DFT results

Within DFT (LDA), Ba2CuAgO8 [P1, #1] is found to have a mixing energy relative to BaCuO4 and BaAgO4 in the P-1 structure of 4.463 meV per atom.